DFT results

formula	space group	functional	mean atomic volume [Å³/atom]
monoclinic AlZn	Cm, no. 8	MACE-MPA-0 (machine-learned potential)	16.0
monoclinic V$_{2}$NbTaO$_{10}$	Pm, no. 6	GGA-PBE	13.4